DFT results

the bcc Mo Σ11 (113)[1-10] symmetric tilt grain boundary containing W (lowest-energy site, one solute atom per 0.99 nm²) was studied in r²SCAN, where its closest W-Mo separation at the solute atom equals 2.67 Å, its Q_Bader(W solute) equals -0.14 e and its Voronoi volume of the W solute equals 15.6 Å³.